When the (102) surface of PrAsTe (Pnma) is calculated with r2SCAN+rVV10, the surface energy per unit area is 0.91 J/m2. We ran r2SCAN+rVV10 on the (100) surface of La3AuO (Pm-3m, no. 221) and found that its surface energy per unit area is 0.94 J/m2. When the (010) surface of inverse spinel MgGa2O4 (Imma, no. 74) is calculated with DFT (r2SCAN), the surface energy per unit area is 1.85 J/m2. When the (110) surface of Sr5Ti2N6 (C2/c, no. 15) is calculated with DFT (r2SCAN), the surface energy per unit area is 0.97 J/m2. When the (021) surface of Zn8Ta15WN32 (Cm, no. 8) is calculated with DFT (r2SCAN), the surface energy per unit area is 1.64 J/m2. We ran DFT (r2SCAN) on the (100) surface of Nb3Ga2 (P4/mbm) and found that its surface energy per unit area is 2.40 J/m2. When the (100) surface of Hf3Ni4As4 (Immm, no. 71) (spin-restricted) is calculated with DFT (r2SCAN), the surface energy per unit area is 1.04 J/m2. We ran DFT (r2SCAN) on the (101) surface of In2BiP (I-42d, no. 122) and found that its surface energy per unit area is 0.56 J/m2. We ran DFT (r2SCAN) on the (11-26) surface of ErNb2Fe9 (R-3m, no. 166) and found that its surface energy per unit area is 2.35 J/m2. When the (011) surface of CeRuRh (Imma) is calculated with DFT (r2SCAN) (remark: perhaps lowered by a distortion), the surface energy per unit area is 1.47 J/m2. We ran r2SCAN+rVV10 on the (310) surface of Mg2ZnSeS2 (Cmc21) and found that its surface energy per unit area is 0.63 J/m2. When the (110) surface of Mo6Fe3NiN2 (P21) is calculated with DFT (r2SCAN), the surface energy per unit area is 2.70 J/m2. When the (100) surface of K2CuTaO4 (P4/mmm, no. 123) is calculated with DFT (r2SCAN), the surface energy per unit area is 0.66 J/m2. We ran DFT (r2SCAN) on the (102) surface of Hf5Hg3 (P4/mmm, no. 123) and found that its surface energy per unit area is 1.74 J/m2. When the (310) surface of ordered Mg0.25Cd0.75Se (P-43m, no. 215) is calculated with r2SCAN+rVV10 (remark: perhaps lowered by a distortion), the surface energy per unit area is 0.63 J/m2. We ran r2SCAN+rVV10 on the (012) surface of CsSCN (Pnma, no. 62) and found that its surface energy per unit area is 0.25 J/m2. When the (301) surface of ScMnPt2 (I4/mmm, no. 139) is calculated with DFT (r2SCAN), the surface energy per unit area is 1.58 J/m2. When the (011) surface of RbAlI3 (P2_1/c, no. 14) is calculated with r2SCAN+rVV10, the surface energy per unit area is 0.12 J/m2. We ran r2SCAN+rVV10 on the (100) surface of ZnIn2Se4 (I-4) and found that its surface energy per unit area is 0.62 J/m2. We ran DFT (r2SCAN) on the (321) surface of Mo9NiSi6 (I-42m, no. 121) (spin-restricted) and found that its surface energy per unit area is 2.44 J/m2. When the (101) surface of Sr8Al11SbO24Se2 (P-4, no. 81) is calculated with DFT (r2SCAN) (remark: may be polar), the surface energy per unit area is 1.04 J/m2. We ran DFT (r2SCAN) on the (201) surface of V6ReGa (Pm-3, no. 200) and found that its surface energy per unit area is 2.99 J/m2. When the (010) surface of Hf10Ga3Sb3 (Fmm2, no. 42) is calculated with DFT (r2SCAN), the surface energy per unit area is 1.74 J/m2. We ran DFT (r2SCAN) on the (021) surface of Ba24Sr11ZnO36 (Pm) and found that its surface energy per unit area is 0.60 J/m2.